compound & system & method & remark & Bader charge of the reacting W atom at the transition state [e] & Bader charge of the reacting Mo atom at the transition state [e] & Bader charge of the reacting N atom at the transition state [e] \\
\hline
bare (110) face of tungsten & reaction Mo(NtBu)2(NMe2)2 → Mo(NtBu)2(NMe2)* + NMe2* (Mo(NtBu)2(NMe2)2 = bis(tert-butylimido)bis(dimethylamido)molybdenum) at a full inhibitor layer of ethanol (bound by EtOH → C2H5O* + ½ H2; 6.7 per nm²), less one molecule per cell,, 1.48 nm² cell & r2SCAN+rVV10 & its electronic state is in doubt; the reference layer relaxed to a lower form & 0.68 & 2.01 & -1.15 \\